{"compound": "NbOFCl monolayer, NbOI₂ structure type, alternately Cl- and F-bridged, dimerized across Cl", "system": "geometry optimization started from a polar phase", "method": "r²SCAN", "remark": "not checked against measurements; another form is lower than the polar one", "lattice parameter along the metal-oxygen chain axis [angstrom]": 3.868, "halogen-bridged lattice constant [angstrom]": 6.249, "height difference h between the uppermost and lowermost atomic planes [angstrom]": 3.89, "metal pairing distortion, long minus short metal–metal distance across the halide bridges [angstrom]": 0.409, "in-plane 2D electric polarization [pC/m]": 153, "effective charge per metal atom averaged over the polar displacement [e]": 9.8}